Q: What does r²SCAN give for 4H-SiC:S (P63mc, [S] = 3.0×10²¹ cm⁻³, 6.25% of Si sites) (neutral dopant in a periodic supercell, quasi-cubic site with 4 C neighbors, undoped r2SCAN lattice parameters, Cs site symmetry, without SOC) (remark: not checked against measurements)?
A: The shift on doping of the fourth-lowest level into which the conduction band edge splits is 0.230 eV and the spectral weight of the fourth-lowest level into which the conduction band edge splits is 12 %.

Task: estimate the TASK on r2SCAN+rVV10 geometries result for Sn-substituted 2H-MoTe2 (P63/mmc, 4.17% of Mo replaced, N_Sn = 5.4×10²⁰ cm⁻³) (layered bulk, neutral dopants in a periodic supercell, undoped r2SCAN+rVV10 lattice parameters, without SOC) (remark: not checked against measurements).
Answer: shift on doping of the fourth-lowest level into which the conduction band edge splits (majority spin) 0.243 eV, spectral weight of the fourth-lowest level into which the conduction band edge splits (majority spin) 21 %, shift on doping of the fifth-lowest level into which the conduction band edge splits (majority spin) 0.303 eV and spectral weight of the fifth-lowest level into which the conduction band edge splits (majority spin) 7 %

Q: What does TASK on r2SCAN geometries give for 3C-SiC (space group F-43m) doped with 1.5×10²¹ cm⁻³ Mn occupying 3.12% of the C sites (periodic array of neutral dopants, undoped r2SCAN lattice, site symmetry m, no SOC) (remark: not checked against measurements; another form is close in energy, and other methods may prefer it)?
A: The shift on doping of the fourth-lowest level into which the conduction band edge splits (minority spin) is 0.447 eV and the spectral weight of the fourth-lowest level into which the conduction band edge splits (minority spin) is 36 %.